formula  case  method  remark  net s spin on the atom (in its PAW sphere) [electrons]  net p spin on the atom (in its PAW sphere) [electrons]  net d spin on the atom (in its PAW sphere) [electrons]
a-InGaZnO4 at a low density of 5.53 g/cm³  Ga atom (neighbours O at 1.84, 1.85 and 1.86 Å; H at 1.62 Å; nearest metal Zn at 2.97 Å; 1.62 Å from the defect) at an O vacancy holding one H (charge 0; as H on metal; the missing O was bonded to 2 In and 1 Ga; nearest metals In at 1.9 Å, Ga at 2.0 Å, In at 2.2 Å, Zn at 3.9 Å and Zn at 3.9 Å)  r2SCAN meta-GGA  a learned potential made the glass; this form is never the stable one in HSE06  0.009  0.022  0.003